Task: estimate the r²SCAN result for Ti2NbSi in Cmcm.
Answer: mean Bader charge (Ti) 0.94 e, mean Bader charge (Nb) 0.08 e and mean Bader charge (Si) -1.96 e

Task: estimate the r²SCAN result for Y(SeO$_3$)$_2$ in P2$_1$/c.
Answer: electron density of states mass 9.0 m_e, effective density of conduction states at 300 K 6.7e+20 per cm³, distance to the next conduction band of its spin 0.00 eV, hole mass 4.3 m_e, hole density of states mass 5.9 m_e and effective density of valence states at 300 K 3.6e+20 per cm³

Task: estimate the r²SCAN result for Mg2Cu7Al12 in P-6.
Answer: mean Bader basin volume (Mg) 6.3 Å³, mean Bader basin volume (Cu) 24.8 Å³ and mean Bader basin volume (Al) 10.5 Å³

Task: estimate the r²SCAN result for MgTiIrCu in F-43m.
Answer: permittivity at 633 nm (ε1) 2.3 and permittivity at 633 nm (ε2) 21